DFT results

cubic Ge$_3$P$_4$ (space group P-43m), point defect In$_{Ge}$, 1 in 24 / HSE / calculated largest energy gap near the Fermi level 0.682 eV / calculated HOMO-LUMO gap 0.000 eV
ScHf2Pt2 (space group P4/mbm) / HISS / density of states N(E) averaged over approximately E$_F$ ± 0.4 eV 0.652 states/eV per atom
rhombohedral AlBAs$_2$ (space group R3m) / HSE12s+SOC / calculated largest energy gap near the Fermi level 1.321 eV / calculated HOMO-LUMO gap 1.321 eV
tetragonal PtIn$_6$ (space group P4/mmm), point defect Fe$_{Pt}$, 1 in 4 / r²SCAN / unit cell dimension a 4.565 Å / cell length c 8.196 Å / mean distance between the dopant and its 8 nearest neighbours 2.759 Å / volume change per atom -0.241 %
Ta5Mn4Fe (space group P4/mmm) / r²SCAN / bulk modulus 246 GPa
orthorhombic PrNi$_2$In (space group Pmma) / HSE / magnetic moment 0.5 μB per atom
MoP, (110) slab, about 8 Å thick / GGA-PBEsol / vacuum work function 4.5 eV
cubic RhSn$_2$ (space group Fm-3m), point defect Al$_{Sn}$, 1 in 16 / SevenNet-0 (machine-learned potential) / substitution energy -0.4 eV
monoclinic Nb$_3$WV$_2$C$_6$ (space group Pm), point defect Zr$_{Nb}$ (site 3 of 3), 1 in 6 / r²SCAN / density of states N(E) averaged over approximately E$_F$ ± 0.4 eV 0.409 states/eV per atom
NbSe$_5$, point defect Te$_{Se}$ (next to 1 Nb and 2 Se) in a sheet, 1 in 30 / GGA-PBEsol / density of states N(E) averaged over approximately E$_F$ ± 0.4 eV 0.308 states/eV per atom
Pt4SSe4Te3 (space group Pm), sheet, 1 layer / MACE-MPA-0 (machine-learned potential) (remark: doubtful: it includes the strain energy of another functional's geometry) / heat of formation -0.4 eV atom⁻¹
Ni2Mo3O8 (space group P63mc), Sb substituting for Mo, 1 in 6 / mTASK / total spin moment m$_s$ of the cell 9 μB / maximum spin magnetic moment on a single atom 1.761 μB
monoclinic Ge$_{11}$C (space group C2) / GGA-PBEsol / heat of formation 0.3 eV atom⁻¹
(100) orthorhombic TaAsTe surface (space group Immm), 7.1 Å film / GGA-PBEsol / density of states N(E) averaged over approximately E$_F$ ± 0.2 eV 0.690 states/eV per atom
Au2Ag7InSn2 (space group P3m1) / r2SCAN+SOC / density of states N(E) averaged over approximately E$_F$ ± 0.4 eV 0.296 states/eV per atom
tetragonal CdAs$_2$ (space group I4$_1$22), point defect Mo$_{Cd}$, 1 in 16 / r2SCAN+rVV10 (remark: doubtful: it includes the strain energy of another functional's geometry) / substitution energy 2.6 eV